Calculated properties

formula; symmetry; system; theory; remark; result
Ti2Pd2Ag; -; (100)-oriented film, roughly 15 angstroms thick, using the ordered phase's crystallographic axes, outermost palladium atoms replaced by nickel; HISS; -; calculated electronic band gap 0.0 eV
Ni2Al2Se5; P-3m1; sheet, 2 layers; HSE06 hybrid DFT; "not the ground state; doubtful"; E_vac − E_F 3.9 eV
Cu2SnCl6; #146; -; TASK; -; calculated min. direct gap 1.347 eV
SrPt2In3 (110) surface; #63; 20.2 Å thin film; HSE06 hybrid DFT; -; E_vac − E_F 2.4 eV
CsK3Mg2Pb2; #6; Na on the Mg site, substitution level 1/8; PET-OMAD-S+D3(BJ) (machine-learned potential); -; energy of substitution 0.3 eV
Y3CuGeSe7; #173; Mn on the Cu site, substitution level 1/4; r2SCAN meta-GGA; doubtful: the moment doesn't fit the electron count, so bands are partly filled on this k-mesh; "total spin moment m_s of the cell 4.5 Bohr magnetons; largest local spin magnetic moment μ_spin 4.322 Bohr magnetons"
YScO3; #146; neutral vacancy on the Sc sublattice (site 2 of 2), periodic cell with 30 atoms; DFT-LDA; -; "total spin moment m_s of the cell 3 Bohr magnetons; largest local spin magnetic moment μ_spin 0.683 Bohr magnetons"
SrAuBiSe3; #11; -; PET-MAD-S 1.6+D3(BJ) (machine-learned potential); -; "G_H 20.22 GPa; Young's modulus E in the Hill approximation 52.55 GPa; Poisson's ratio (Voigt–Reuss–Hill average) 0.300; longitudinal sound velocity v_l (polycrystalline) 3.015 km s⁻¹; S-wave velocity of the polycrystalline material 1.613 km s⁻¹; Debye temperature derived from elastic moduli 181.0 K"